Simulation summary

- Ga3N2As (P3m1, #156), -1% biaxial strain in the (10-10) plane: r2SCAN+rVV10+SOC density of states within about 0.4 eV of the Fermi level 0.077 states/eV per atom, energy relative to the unstrained cell 2.332 meV/atom, mean in-plane stress, positive in tension -2.636 GPa
- IrGe (P213): r2SCAN density of states within about 0.2 eV of the Fermi level 0.156 states/eV per atom
- Ta3NbRh4In2 (Amm2, #38), -0.8% biaxial strain in the (010) plane: PBEsol volume 16 Å³/atom
- Sr2CdBi2 (Cmc21, #36): r2SCAN calculated band gap 0.4 eV
- Cs2KRbAu4Se4 (Imm2), -2% uniaxial strain along [100]: PBEsol volume 33 Å³/atom
- PtCu (P4mm): HSE06 formation energy -0.2 eV/atom
- Zn2GeSiSb4 (I-4, #82): PBEsol shear modulus (Hill average) 30.52 GPa, Young's modulus (Hill average) 77.17 GPa, elastic constant C11 82.71 GPa, elastic constant C12 40.46 GPa, elastic constant C13 40.61 GPa, elastic constant C33 82.00 GPa
- Pd4AuIn (C2/m, #12), at 9 GPa: vdW-DF-cx density of states within about 0.2 eV of the Fermi level 0.464 states/eV per atom
- MgSc3C (Pm-3m, #221): r2SCAN (remark: without LO-TO splitting) highest zone-center phonon frequency 368 cm-1
- SnGeMo2O8 (Imm2, #44): optB86b-vdW (remark: not the ground state) net magnetic moment 0.3 μB/atom
- SrPtAl2 (R-3m): HISS calculated band gap 0.0 eV
- L21 Co2FeAl, -3% biaxial strain in the (001) plane: r2SCAN volume 11 Å³/atom